First-principles data

MgZn<sub>2</sub>O<sub>3</sub> in Cm by DFT (PBE) => mean interatomic distance between zinc and its 4 nearest neighbouring atoms 2.008 Å